Simulation summary

Crystal; Case; Functional; Remark; Result
H2(a) → 2 H(a) over Ir(111) predosed with Cl to 7.8 atoms/nm²; cell cross-section 1.03 nm^2; harmonic transition-state theory on rev-vdW-DF2; "this method missed its lab check on clean surfaces' barriers; the search may have missed a lower arrangement of the layer; no saddle was found on the path"; "log10 of the forward rate coefficient in s⁻¹ at 200 °C 11.7; log10 of the forward rate coefficient in s⁻¹ at 300 °C 12.1; log10 of the forward rate coefficient in s⁻¹ at 400 °C 12.3; log10(k_rev/s⁻¹) at 300 °C, per site at unit coverages 11.1; common logarithm of the reaction probability per surface collision from the gas phase at 300 °C, layer blocking not included -1.7"
β-trisilicon tetranitride; Sc on the Si site (Sc(Si)), charge state -1; HSE06 (partly with r2SCAN force constants) + T-matrix; "not checked against measurements; the defect's scattering is probably a little low; a charged defect's resonance can depend on the cell's size; this method makes the pure crystal's conductivity far too high"; lowest-lying phonon scattering resonance frequency, phase-shift derived, sharp or broad 4.9 THz
aluminum interstitial in amorphous W2N; initial guess: largest voids, structure relaxed, mean across sites; r2SCAN meta-GGA; "this method missed its lab check; a learned potential made the glass; other atoms move most in some hops; the glass settled further at some sites; an estimate, as the glass settled further at some sites; single hops understate the barrier to diffusion"; E_sol at the TS of the minimum-barrier hop (vs. bulk Al) 1.75 eV
amorphous Al2O3 on cubic bixbyite In2O3(001); "O atom (bonded to 1 W at 1.76 Å and 1 In at 2.25 Å with an angle of 146°; bonded to the added W; 0.6 Å into the bixbyite In2O3 from the interface) at W on In's site with added H (charge +4; at the interface) in a stack"; r2SCAN ΔSCF on HSE06 geometries; "atoms' shifts narrowly missed their lab check; one small model of the interface; includes a wider rearrangement of the stack; a final state kept from drawing electrons into an empty level"; core-level O 1s binding-energy shift (relative to the mean line inside the bixbyite In2O3 without the defect) 2.54 eV
Ag adatom on adsorbate-free, siloxane-terminated α-quartz SiO2(0001), single-adatom limit; -; transition-state theory on rev-vdW-DF2; "the same calculation in r2SCAN+rVV10 missed its lab check on barriers; the search for paths was incomplete; the prefactor is assumed, and may be tenfold off; only a scale, as the barrier is under 3 kT"; "single-path hopping rate in the second most favorable direction at 25 °C 1.9e+12 s⁻¹; single-path hopping rate in the second most favorable direction at 100 °C 3e+12 s⁻¹; single-path hopping rate in the second most favorable direction at 250 °C 5.5e+12 s⁻¹; single-path hopping rate in the second most favorable direction at 400 °C 8.2e+12 s⁻¹"
polar orthorhombic (Pca21) Hf0.25Zr0.75O2 with Ca on 6.25% of the cation sites and compensating vacancies on 3.12% of the O sites; 0 GPa, Zr23Hf7Ca2O62 quasirandom supercell, single configuration, single domain, 1-axis on the long axis, 3-axis on the polarization vector as defined from cubic fluorite; r2SCAN+rVV10; not checked against measurements; "elastic stiffness constant C11 351 GPa; elastic stiffness constant C22 362 GPa; elastic stiffness constant C33 367 GPa; elastic stiffness constant C23 124 GPa; elastic stiffness constant C13 115 GPa; elastic stiffness constant C12 144 GPa"
intermediate in the aqueous cleavage of the Si-Si bond of SiH3-SiH3 (a cluster model of silicon) by HF; "4 further explicit waters, etchant at 1 mol/L, associative path; at this point: adduct"; ωB97M-V/SMD//B3LYP-D4; -; "Si-Si Wiberg bond order (bond to the leaving group) 0.98; IAO atomic charge at the Si centre 0.55 e; leaving-silicon IAO charge 0.33 e; WBI of the newly formed Si–F bond 0.25"
bare Ge(100) with asymmetric dimers in a p(2×2) arrangement; "reaction TiCl3* → TiCl2* + Cl* (further dissociation; following TiCl4 → TiCl3* + Cl*; the grafted Ti is bonded to two Ge of the surface), periodic surface cell, 1.28 nm²"; r2SCAN+rVV10; -; ΔE_ZPE of activation -0.01 eV